{"compound": "MgCdHg4S6", "space_group": "Cm", "system": "+1.6% uniaxial strain parallel to [100]", "method": "HSE06", "calculated Eg (direct) [eV]": 1.349, "E_strained − E_unstrained [meV/atom]": 1.028, "σ_uniaxial (tensile > 0) [GPa]": 0.844}
{"compound": "Ti5FeZn4", "space_group": "P4/mmm", "system": "in the unit cell of Zr5FeZn4", "method": "LDA", "density of states within about 0.2 eV of the Fermi energy [states/eV per atom]": 0.796, "spin polarisation in the vicinity of the Fermi level [%]": 10.95, "maximum spin magnetic moment on a single atom [Bohr magnetons]": 1.143, "spin-orbit-induced magnetic anisotropy energy (positive for an easy axis) [meV/atom]": 0.000, "E_MCA/V (easy axis positive) [MJ/m³]": 0.002, "orbital moment of the most magnetic element [Bohr magnetons]": 0.031}
{"compound": "ZrV2WN2", "space_group": "I-4m2", "method": "HSE06", "remark": "doubtful: it includes the strain energy of another functional's geometry", "formation energy per atom [eV/atom]": -0.86}
{"compound": "CuAl3P2Se2", "space_group": "P-4m2", "method": "PBEsol", "θD from elastic constants [K]": 378.3}